Simulation summary

4H-CSi [P6$_3$mc], initial space group P63mc, form 1 by PET-OMAD-S (machine-learned potential) -> ΔE relative to R3m 0.23 meV atom⁻¹